1. Zr₅Se₄ [I4/m, No. 87]: r²SCAN computed band gap 0.00 eV
2. Cs₂AuSn [I4̄2m, No. 121]: r²SCAN computed band gap 0.83 eV
3. Fe₃CrO₆ [Cm, No. 8]: HSE06 (remark: the magnetic order is undecided) net magnetic moment 0.00 μB per atom
4. Mg₂BiI [I4̄2d, No. 122]: r2SCAN+rVV10 formation energy -0.50 eV per atom
5. MgNiH₄ [I4/mcm, No. 140]: HSE06 computed band gap 1.23 eV
6. GeIr₂O₇ [P2/m, No. 10]: r2SCAN+rVV10 largest atomic moment 0.39 μB, magnetisation 0.00 T, size of the spin polarisation at Fermi level 0.00 %, lead of parallel spins over the best other order -22 meV per magnetic atom
7. YNi₄PSe₄ [P3, No. 143]: r2SCAN+rVV10 (remark: the magnetic order is undecided) largest atomic moment 0.49 μB, magnetisation 0.07 T, size of the spin polarisation at Fermi level 1 %, lead of parallel spins over the best other order 0.0 meV per magnetic atom
8. Cr2InAs3 [Pmm2]: r2SCAN+rVV10 largest atomic moment 3.31 μB, magnetisation 0.00 T, size of the spin polarisation at Fermi level 0.00 %, lead of parallel spins over the best other order -76 meV per magnetic atom
9. Zn₃Be₃Se₄S₂ [Cm, No. 8]: r²SCAN computed band gap 3.22 eV
10. Mn2NbSn [Fm-3m], (331) surface: r²SCAN work function 4.37 eV
11. VCrCo₂Si₂ [Pmc2₁, No. 26]: r2SCAN+DMFT at 600 K with a fixed double counting, paramagnetic paramagnet's gap by DMFT 0.0 eV, lasting local moment by DMFT 1.34 μB
12. LiInF₄ [P2/c, No. 13]: r²SCAN formation energy -2.93 eV per atom